Calculated properties

the reaction Rh(acac)(cod)* → Rh(cod)* + acac* on Rh(111) precovered with 15.9 Zn per nm² (1.57 nm² cell, acac: acetylacetonate, cod: 1,5-cyclooctadiene) was studied in RPBE//rev-vdW-DF2, where its Ea,app (from the gas-phase reactant) equals 1.62 eV.

Within optB88-vdW//rev-vdW-DF2, scission of SiH3CH3* into CH3* and SiH3* on Si-terminated WSi2 (112) in its tetragonal form, precovered with 18.5 W atoms per nm² (slab cell with a surface area of 1.24 nm²) (remark: the same calculation in rev-vdW-DF2 missed its lab check on clean surfaces' barriers; the layer is metastable; only an estimate, as no saddle converged; further bonds break past the saddle) is found to have an Ea,app (from the gas-phase reactant) of -2.67 eV.

the dissociation step *RuH2(PF3)4 → *RuH2(PF3)3 + *PF3 on the (110) facet of RuAl terminated by both Al and Ru was studied in rev-vdW-DF2 (remark: this method missed its lab check; only an estimate, as no saddle converged), where its Ea,app (from the gas-phase reactant) equals -0.90 eV.

the reaction NiCp(NO)* → Ni(Cp)* + NO* on Si-terminated NiSi2(111) precovered with 7.8 H per nm² (slab cell with a surface area of 1.15 nm²) was studied in RPBE//rev-vdW-DF2 (remark: the layer rearranges into a higher form than its reference, and a lower one may exist), where its Ea,app (from the gas-phase reactant) equals 1.57 eV.